Computed values

PET-OMat-S+D3(BJ) (machine-learned potential) predicts that HgPbSe2 (space group Cm, no. 8) (at 4 GPa) (remark: without LO-TO splitting) has a highest phonon wavenumber at q = 0 (without LO–TO splitting) of 228 cm^-1.